First-principles data

Within DFT (PBEsol), the (100) surface of Co3PdNi3 (I4mm) (5.0 Å film) is found to have a magnetization M of 1.14 μ_B/atom.